Task: estimate the rev-vdW-DF2 result for CH2CH2OH adsorbed on Ru(0001) precovered with 2.9 tmm per nm² (1.02 nm² cell, tmm: trimethylenemethane).
Answer: d(C_ads–Ru_surf), shortest 2.19 Å, d(H_ads–Ru_surf), shortest 1.96 Å, d(O_ads–Ru_surf), shortest 2.26 Å, largest C-H bond length inside the adsorbate 1.15 Å, intra-adsorbate C–C bond length 1.52 Å and length of the C–O bond in the adsorbed state 1.45 Å